Simulation summary

| compound | space group | case | theory | remark | result |
|---|---|---|---|---|---|
| tetragonal tungsten silicide | I4/mmm | W–Si vacancy pair | PBEsol + transition-state theory with r2SCAN vibrations | the same calculation in r2SCAN missed its lab check on diffusion in compounds; a lower path may exist | log10 of the defect's own diffusion coefficient in cm²/s at 300 °C (in the basal plane) -35.1 |
| adsorbed silicon atom on the Mo/Si-terminated (110) facet of MoSi2 in the C11b structure | - | unreconstructed | RPBE + transition-state theory with r2SCAN vibrations | the same calculation in r2SCAN missed its lab check on pure metals' adatoms; this ideal face wouldn't be stable in equilibrium | log10 of the defect's own diffusion coefficient in cm²/s at 300 °C (across [-110]) -7.7 |